crystal & symmetry & theory & result \\
\hline
Al2GaScS6 & C2/c & r²SCAN & average on-site force constant of Sc 136 N/m; average on-site force constant of Ga 96 N/m; average on-site force constant of Al 197 N/m; average on-site force constant of S 141 N/m \\
Sr(OH)I & Pnma & r²SCAN & average on-site force constant of Sr 95 N/m; average on-site force constant of O 342 N/m; average on-site force constant of H 277 N/m; average on-site force constant of I 33 N/m \\
PdIrB & Fdd2 & r²SCAN & average on-site force constant of Ir 312 N/m; average on-site force constant of Pd 135 N/m; average on-site force constant of B 164 N/m \\
lithium decahydro-closo-decaborate (Li2B10H10) & P6422 & r²SCAN & average on-site force constant of Li 32 N/m; average on-site force constant of B 437 N/m; average on-site force constant of H 151 N/m \\
AlCl3 & C2/m & r²SCAN+rVV10 & average on-site force constant of Al 173 N/m; average on-site force constant of Cl 107 N/m \\
TiTl2Cl6 & Fm-3m & r²SCAN+rVV10 & average on-site force constant of Tl 16 N/m; average on-site force constant of Ti 198 N/m; average on-site force constant of Cl 74 N/m \\
VY2O5 & C2/c & r²SCAN+U & average on-site force constant of Y 222 N/m; average on-site force constant of V 508 N/m; average on-site force constant of O 198 N/m \\
HI & C2/c & r²SCAN+rVV10 & average on-site force constant of H 85 N/m; average on-site force constant of I 104 N/m \\